Calculated properties

H-saturated Si<sub>0.5</sub>Ge<sub>0.5</sub>(100)-(2×1) with one H per dimerized surface atom, band of the N-C stretch of CH2 bonded to C and N (mixed with the C-C stretch of CH3 bonded to C; the lower in wavenumber of 2 such; one mode per cell) at the reacting site after the step Si-H* + Hf(NEtMe)4 → Si-Hf(NEtMe)3* + HNEtMe, cell covering 1.2 square nanometres
functional: rev-vdW-DF2
remark: one random arrangement of the alloy; the product may have lower forms
harmonic frequency: 865 1/cm

bare cubic TaN(100), distorted, F atom (bonded to Ta of the surface) of reacted CF3 (split into CF2 (on Ta) and F (on Ta)), coverage 0.65 per nm²
functional: r2SCAN ΔSCF on r2SCAN+rVV10 geometries
remark: not checked against measurements; the thin slab distorts; the surface is metastable, as it has a lower form; the slab is probably too thin, so it may be 0.4 eV off; other products may be lower
F 1s binding energy shift relative to F bonded to H in gas-phase HF (work function of the adsorbate-free surface added): -6.77 eV
F 1s BE shift, initial-state part (adsorbate-free surface WF added, reference: F bonded to H in gas-phase HF): -1.78 eV
electronic relaxation part of the work-function-corrected fluorine 1s XPS shift vs. F attached to H in HF vapour (Φ of the adsorbate-free surface added): -4.99 eV

gallium(III) phosphide [F-43m, no. 216], primary Ga recoil, 11.9 eV PKA bonded to 4 P, 144-atom supercell, 0 K, recoil along [0.34 0.92 -1], 49° from the direction to a bonded neighbor, impact parameter 1.0 Å relative to the Ga atom 3.7 Å ahead, single trajectory
functional: DFT-r2SCAN
remark: not checked against measurements
stored energy of the relaxed damage: 6.43 eV

antipolar Hf<sub>0.5</sub>Zr<sub>0.5</sub>O<sub>2</sub> (Pbca, No. 61) with 3.12% N occupancy of the anion positions and 1.56% of the O positions unoccupied to compensate, on a (111) polar-phase template at +2% epitaxial strain, in its own energetically favored orientation, one Hf<sub>16</sub>Zr<sub>16</sub>O<sub>61</sub>N<sub>2</sub> quasirandom configuration
functional: r2SCAN+rVV10
V per cation: 34.24 Å3
average biaxial film stress σ<sub>f</sub> (compressive negative): 8.1 GPa

hydroxylated monoclinic HfO2(-111), with 2.3 terminal OH and 2.3 bridging OH per nm², surface Hf atom (bonded to 6 O and H, and to C of the adsorbate; 1.8 Å below the adsorbate-free surface's top heavy atom) beside intact adsorbed AlHMe2, coverage 0.76 per nm²
functional: HSE06 ΔSCF on r2SCAN+rVV10 geometries
remark: its lab check passed, but had no case like this; its calibration, in a metal, may not carry over; a bond of the surface opens; less sure for a transition metal in a compound
E<sub>B</sub>(Hf 4f7/2) (adsorbate-free surface E<sub>vac</sub> = 0, calibrated to one experimental line): 21.42 eV

the reactant complex of the gas-phase ligand exchange Pt(CH3)2F4 + Al(CH3)3 → Pt(CH3)3F3 + Al(CH3)2F, singlet
functional: PBE0-D3(BJ)//ωB97X-D3(BJ)
remark: not checked against measurements
enthalpy at 298 K with respect to the infinitely separated reactants: -76.4 kJ/mol

shorted metal-ferroelectric-metal structure of Pca2_1 HfO<sub>2</sub>(001) with W(110) as top and bottom electrodes, 8 cation planes thick, bcc W strained to fit the film, abrupt single-domain model, polarization counted from cubic fluorite, with 1/2 N added for each outermost cation at its top interface, polarized away from the top interface, planes counted from the interface that the polarization points away from
functional: r2SCAN+rVV10
remark: not checked against measurements
average atoms-in-molecules (AIM) charge per cation in cation layer 1: 2.54 e
average atoms-in-molecules (AIM) charge per cation in cation layer 2: 2.65 e
average atoms-in-molecules (AIM) charge per cation in cation layer 3: 2.65 e
average atoms-in-molecules (AIM) charge per cation in cation layer 4: 2.65 e
average atoms-in-molecules (AIM) charge per cation in cation layer 5: 2.66 e
average atoms-in-molecules (AIM) charge per cation in cation layer 6: 2.66 e

amorphous InZnO_x (In/Zn = 1/1), O atom (of a hydroxyl; neighbours Zn at 2.06 Å (which has 5 O), Zn at 2.14 Å (6 O), In at 2.18 Å (6 O); H at 0.972 Å; 0.97 Å from the defect) at interstitial H (charge +1; as a hydroxyl; nearest metals Zn at 2.5 Å, Zn at 2.5 Å, Zn at 2.5 Å, In at 2.7 Å and In at 2.8 Å), broadened by 1 eV, energy scale aligned to the experimental peak of ZnO
functional: r2SCAN with half a core hole
remark: not checked against measurements; a learned potential made the glass; includes a lasting rearrangement of the glass
oxygen K-edge photoabsorption cross section at peak 1 of 2: 1.22 Mb
X-ray absorption cross-section σ at the 2nd of 2 O K-edge peaks: 1.10 Mb

aluminum nitride, Ge<sub>Al</sub>-Ge<sub>Al</sub>, charge -1, spin 1/2, about Cs symmetry, nucleus: Ge with 3 N at 2.02 to 2.04 Å, part of the defect, 2.81 Å from the atom with the most spin
functional: DD-PBE0 on HSE06 geometries
remark: this charge is never the stable one; the isotropic part lacks core polarization
⁷³Ge Fermi contact hyperfine interaction: -97.8 MHz
uniaxial part (A∥ − A<sub>iso</sub>)/2 of the Ge-73 hyperfine tensor: -4.43 MHz

MgZn3Se4 [P-43m], Re on Mg's site, an ordered alloy
functional: r2SCAN with HSE06 band edges
ZPL of the conduction-band-to-defect transition (initial charge state +2): 1.85 eV
relaxation energy E<sub>rel</sub> (electron capture, initial charge +2): 0.21 eV
average phonon energy for electron capture in charge state +2: 23 meV
lower bound on the Huang–Rhys factor S for electron capture in charge state +2: 9.5
classical ΔE<sub>b</sub> for nonradiative electron capture at charge +2: 3.13 eV
luminescence band width at 300 K for capture of an electron by the defect with charge +2: 0.26 eV

amorphous GaZnO_x (Ga/Zn = 2/1), O atom (bonded to 2 Ga and 2 Zn; 3.71 Å from the defect) at interstitial H (charge +1; as a hydroxyl; nearest metals Zn at 2.3 Å, Ga at 2.4 Å, Zn at 2.5 Å, Ga at 2.7 Å and Ga at 3.2 Å)
functional: HSE06 on r2SCAN geometries
remark: such values missed their lab check; a learned potential made the glass; includes a lasting rearrangement of the glass
¹⁷O quadrupolar coupling constant C_Q: 3.15 MHz

coherent Ir(111)/Ru(0001) interface doped with Zn, 1 solute per 0.77 nm², 1:1 surface unit cell match, twist angle 0°, Ru strain 0.5% and 0.5%
functional: DFT-PBEsol
remark: the same calculation in r2SCAN missed its lab check; an idealized interface, with no sites tried inside the Ru; the conductor would break within itself first
Rice-Wang strengthening energy per solute atom (positive = strengthening, negative = embrittling), solute remaining on the Ir surface: -0.68 eV

Mo [Im-3m], randomly placed Zn atoms on Mo sites, 12.0 per 100 lattice sites
functional: r2SCAN on PBEsol geometries
estimated relative weight of Mo states in the Fermi-level PDOS: 97 %
estimated relative weight of Zn states in the Fermi-level PDOS: 3 %

fourth transition state in the aqueous cleavage of the Si-N bond of Si(NH2)2(OH)-N(SiH3)2 (a cluster model of silicon nitride) by HF with HCl, 3 further explicit waters, etchant at 1 mol/L, its parts already together, associative path; at this point: H transfer
functional: B3LYP-D4/C-PCM
Si–N distance to the leaving group: 1.816 Å
absolute value of the imaginary frequency: 434 1/cm

amorphous In-Zn oxide (In:Zn = 1:5), O atom (bonded to 1 In and 3 Zn; 3.15 Å from the defect) at an O vacancy with one H 2.6 Å away (charge +1; as H on metal; the missing O was bonded to 1 In and 3 Zn; the metals nearest to the vacant site are Zn at 2.4 Å, Zn at 2.6 Å, Zn at 2.7 Å, In at 2.9 Å and Zn at 3.1 Å)
functional: HSE06 on r2SCAN geometries
remark: such values missed their lab check; a learned potential made the glass; includes a lasting rearrangement of the glass
¹⁷O quadrupolar coupling constant C_Q: -2.15 MHz

diffusion of F along the Σ11 (113)[1-10] symmetric tilt GB in fcc Rh
functional: RPBE
remark: the same calculation in r2SCAN missed its lab check
F_Rh–V_Rh pair migration barrier along [1-10]: 1.34 eV
F_Rh–V_Rh pair migration barrier along [33-2]: 1.86 eV
interstitial F migration energy along [1-10]: 0.21 eV
interstitial F migration energy along [33-2]: 0.71 eV